DFT results

Calculations on the decomposition of surface-bound HCOOH to surface-bound HCOO and H on Mo(321) with 10.8 coadsorbed F atoms per nm² (cell cross-section 1.11 nm^2) with harmonic transition-state theory on RPBE//rev-vdW-DF2 (remark: any barrier to entering the layer is left out) yield a log10 of the reactive sticking probability at 300 °C, assuming no blocking by the layer of -12.6.
Calculations on the reaction Rh(C2H4)2(Cp)* → Rh(C2H4)(Cp)* + C2H4* on Rh(111) precovered with 7.6 CO per nm² (cell cross-section 1.57 nm^2) with harmonic transition-state theory on RPBE//rev-vdW-DF2 (remark: any barrier to entering the layer is left out; may be too fast, as any rise to the separated fragments isn't counted) yield a log10 of the reactive sticking probability at 300 °C, assuming no blocking by the layer of -32.7.
Calculations on the reaction Ir(C2H4)2(Cp)* → Ir(C2H4)(Cp)* + C2H4* on Ir(111) precovered with 7.4 O per nm² (cell cross-section 1.61 nm^2) with harmonic transition-state theory on r²SCAN+rVV10//rev-vdW-DF2 (remark: the same calculation in rev-vdW-DF2 missed its lab check on clean surfaces' barriers; the barrier may be far too high, as the path may not begin at the reactant's lowest pose; any barrier to entering the layer is left out; DFT didn't follow the whole path; may be too fast, as any rise to the separated fragments isn't counted) yield a log10 of the reactive sticking probability at 300 °C, assuming no blocking by the layer of -1.6.
With harmonic transition-state theory on r²SCAN+rVV10//rev-vdW-DF2, we obtain for the reaction Ru(C6H6)(chd)* → Ru(C6H6)* + chd* on Ru(0001) precovered with 7.5 CO per nm² (1.59 nm² cell, chd: 1,3-cyclohexadiene) (remark: the same calculation in rev-vdW-DF2 missed its lab check on clean surfaces' barriers; the barrier may be too high, as the path starts above the reactants' lowest state; the path may rise further; any barrier to entering the layer is left out; only an estimate, as no saddle converged; may be too fast, as any rise to the separated fragments isn't counted) a log10 of the reactive sticking probability at 300 °C, assuming no blocking by the layer of -4.0.